DFT results

When an O atom (bonded to 2 In and 2 Zn; 2.90 Å from the defect) (the higher in coupling of 2 such) at an O vacancy holding two H (charge 0; as two H on metals; the missing O was bonded to 4 In; nearest metals In at 2.1 Å, In at 2.1 Å, In at 2.3 Å, In at 2.5 Å and In at 3.5 Å) in amorphous ternary oxide containing indium and zinc in a mole ratio of 1 to 1 is calculated with DFT-r2SCAN (remark: such values missed their lab check; a learned potential made the glass; includes a lasting rearrangement of the glass; the sign means little, as η is near 1), the ¹⁷O NMR quadrupolar coupling parameter C_Q is 3.50 MHz and the asymmetry parameter η of the electric field gradient tensor is 0.92.

We ran DFT-r2SCAN on crystalline InP (F-43m) containing 6.25 Ge_P impurities per hundred P sites (1.2×10²¹ cm⁻³) (periodic impurity array (q = 0), undoped r2SCAN+rVV10 latt. params., w/o SOC) (remark: the same calculation in HSE06 missed its lab check; the mass is rough, as the band is strongly mixed) and found that its hole optical effective mass is 0.521 m_e and its unscreened Drude plasma energy is 1.80 eV.

We ran r2SCAN-D4//ωB97X-D3(BJ) on the gas-phase dissociative ionization e⁻ + InMe2Ph → InMe2 + Ph⁺ + 2 e⁻ (remark: not checked against measurements) and found that its thermochemical threshold E_th(0 K) is 11.11 eV.

We ran ωB97M-V/SMD//B3LYP-D4 with no outer waters on [Al(HSO3)(OH)(H2O)4]⁺ dissolved in water (octahedral, singlet, ligand bound by 1 O, protonated at O; ligand, in any protonation state: sulfite) and found that its IAO charge on Al is 1.47 e, its intrinsic atomic orbital (IAO) charge of the HSO3 ligand is -0.71 e, its intrinsic atomic orbital (IAO) charge of the hydroxo ligand is -0.52 e, its ⟨q_IAO⟩ of the H₂O ligands is 0.19 e and its max q_IAO(H) is 0.452 e.

We ran PBE0-D3(BJ)//ωB97X-D3(BJ) on gas-phase abstraction from SiH2Cl2 by NH2 to form SiHCl2 and NH3 and found that its ΔH of reaction at 298 K is -71.3 kJ/mol.

We ran RPBE on rescaled rev-vdW-DF2 geometries on a single Rh-for-Ni substitution 4.0 Å under the mixed Ni–Si termination of NiSi(111) (b < a < c setting) (remark: the same calculation in rev-vdW-DF2 missed its lab check on pure metals) and found that its formation energy of substitutional Rh on the Ni site, referenced to solid Rh and ferromagnetic solid Ni is -0.52 eV.

When an O atom (neighbours Zn at 1.87 Å (which has 3 O), In at 2.15 Å (5 O), In at 2.20 Å (6 O); 2.97 Å from the defect) at an O vacancy holding one H (charge 0; as H on metal; the missing O was bonded to 2 Ga and 1 Zn; nearest metals Zn at 2.1 Å, In at 2.1 Å, In at 2.5 Å, Ga at 3.2 Å and Ga at 3.6 Å) in In-Ga-Zn oxide (amorphous, 2:3:1 metal atomic ratio) is calculated with DFT-r2SCAN (remark: not checked against measurements; a learned potential made the glass; this form is never the stable one in HSE06), the isotropic hyperfine interaction constant of the ¹⁷O nucleus is -88.0 MHz, the ¹⁷O HFC tensor principal value of least magnitude is -70.0 MHz, the principal value of A(¹⁷O) with the second-largest magnitude is -71.0 MHz and the largest-magnitude principal component of the oxygen-17 hyperfine interaction is -124 MHz.

When an O atom (bonded to 2 In and 1 Zn; 3.29 Å from the defect) at interstitial H (charge -1; as H on metal; nearest metals In at 1.9 Å, In at 2.1 Å, In at 3.6 Å, In at 3.7 Å and In at 3.8 Å) in amorphous ternary oxide containing indium and zinc in a mole ratio of 2 to 1 is calculated with DFT-r2SCAN (remark: such values missed their lab check; a learned potential made the glass; usually not the lowest form at this charge), the ¹⁷O NMR quadrupolar coupling parameter C_Q is 5.36 MHz and the asymmetry parameter η of the electric field gradient tensor is 0.27.

When MoCl5 adsorbed on a full inhibitor layer of dichlorodimethylsilane (bound by SiMe2Cl2 + H* → SiC2H6Cl* + HCl; 2.8 per nm²) on OH-terminated amorphous SiO2 (4.1 OH nm⁻²) (simulation cell cross-section 1.45 nm²) is calculated with transition-state theory on optB88-vdW//r2SCAN+rVV10 (remark: not checked against measurements; one patch of a glass that a learned potential made; the slab has a lower form; with estimated vibrations), the 250 °C rate constant for desorption as the intact molecule, as log10(k/s⁻¹) is 11.3, the 400 °C rate constant for desorption as the intact molecule, as log10(k/s⁻¹) is 12.5 and the 550 °C rate constant for desorption as the intact molecule, as log10(k/s⁻¹) is 13.2.

We ran DFT-r2SCAN on 3C-SiC (F-43m) with As on 1.56% of the C sites (7.6×10²⁰ cm⁻³) (periodic array of neutral dopants, at the undoped r2SCAN lattice) (remark: not checked against measurements) and found that its SOC-induced change in E_F − E_CBM (undoped host, rigid-band approximation, same electron concentration) is 0.000 eV.

When an antipolar Pbca Hf0.5Zr0.5O2 (001) slab in vacuum (6 cation layers) (indices based on a 10.0 × 5.2 × 5.1 Å unit cell, layered Hf/Zr ordering, 2 adsorbed H2O per face, 53 Å² surface cell) is calculated with r2SCAN on r2SCAN+rVV10 geometries (remark: not checked against measurements), the energy with respect to the bulk monoclinic (P21/c) phase and isolated H2O at 0 K is 170.4 meV per cation and the energy of the parent bulk crystal relative to the bulk monoclinic (P21/c) phase is 41.3 meV per cation.

We ran RPBE on rescaled r2SCAN geometries on an isolated 0.2 nm thick (110) slab of Al1 Ni1 in Pm-3m (1-atomic-layer slab, [001] transport direction, 300 K) (remark: not checked against measurements) and found that its ballistic conductance per unit width for a Fermi level shift of -0.2 eV is 3.06 G₀/nm, its ballistic conductance per unit width for a Fermi level shift of -0.1 eV is 2.39 G₀/nm, its ballistic conductance per unit width for a Fermi level shift of +0.1 eV is 2.24 G₀/nm and its ballistic conductance per unit width for a Fermi level shift of +0.2 eV is 2.32 G₀/nm.

When an O vacancy with added 2 H near the interface of amorphous Al2O3 on amorphous InGa3Zn2O8 (2.6 Å into the amorphous InGa3Zn2O8 from interface 1) is calculated with DFT-HSE06 (remark: one site in one model; includes a wider rearrangement of the stack; not checked against measurements), the −ΔE for the capture of 2 free H atoms, E_F at the CBM of a-InGa3Zn2O8 is 5.52 eV.

When L12 NbRh3 (geometry optimized at the r²SCAN level) is calculated with DFT-r2SCAN, the ρ₀λ product (constant mean free path approximation) is 9.45 ×10⁻¹⁶ Ω m².

We ran DFT-r2SCAN on the Σ7 (111) twist grain boundary in rock-salt MgO and found that its shortest Mg-Mg distance is 2.66 Å, its minimum interatomic distance between Mg and O is 1.83 Å and its shortest O-O distance is 2.70 Å.

When MoCl5 adsorbed on a full inhibitor layer of aniline (bound by aniline + OH* → C6H6N* + H2O; 2.7 per nm²), less one molecule per cell, on a-MoO3 with 4.1 OH/nm² (Mo native oxide model) (supercell area 1.46 nm², p_gas = 10 Pa) is calculated with transition-state theory on r2SCAN+rVV10 (remark: not checked against measurements; one patch of a glass that a learned potential made; with estimated vibrations), the log10 of the equilibrium fractional coverage by the intact molecule at 400 °C, ignoring reactions is -0.5.